DFT results

1. barium strontium rhodium hydride BaSrRhH5 in Imm2: r2SCAN meta-GGA calculated E_gap 0.67 eV
2. AlBPSb in Pm, -3% equibiaxial strain in (001): r2SCAN meta-GGA atomic volume 18.6 Å³/atom
3. In2Al4PSb5 in P3m1: r2SCAN+D4 median photon energy hν for optical transitions 3.797 eV
4. Ag6ZnGa in P-6m2, at 6 GPa: DFT (PBEsol) spectral reflectance at 589 nm 81.65 %, index of refraction n for 589 nm light 0.933, k at 589 nm 4.075, index of refraction n for 193 nm light 1.035, k at 193 nm 1.535